DFT results

Ti6O (P-31m) was studied in DFT-HSE06, where its electronic DOS in a window of about ±0.2 eV centered on the Fermi energy equals 0.451 states/eV per atom.

Within DFT-r2SCAN, PtSnS4 (#115) (+2% uniaxial strain along [001]) is found to have a theoretical energy band gap of 1.60 eV.

Within DFT (LDA), Te2Se (#186) (+3% uniaxial strain along [0001]) is found to have a m_e* of 0.10 mₑ.

Within PET-OMat-S (machine-learned potential), Li4CoY5 (#123) is found to have a formation energy from the elements of 0.07 eV per atom.